According to DFT-r2SCAN, a random alloy of AlP0.892As0.108 [F-43m] has a mean nearest neighbour distances (Al–P) of 2.37 Å and a mean nearest neighbour distances (Al–As) of 2.44 Å.